## monoclinic HfO2 (space group P21/c), interstitial O next to interstitial O, charge -1, spin 1/2, about C1 symmetry, nucleus: Hf with 8 O at 2.06 to 2.31 Å, 2.09 Å from the atom with the most spin
r²SCAN on HSE06 geometries results
remark: this charge is never the stable one; the isotropic part lacks core polarization
isotropic component of the ¹⁷⁷Hf hyperfine tensor: -26.3 MHz
dipolar ¹⁷⁷Hf hyperfine coupling constant T (A∥ = a_iso + 2T): -0.61 MHz